| formula | space group | case | functional | surface energy σ [J/m²] |
|---|---|---|---|---|
| Zn2Nb4C | Fd-3m | (110) face | r2SCAN meta-GGA | 2.35 |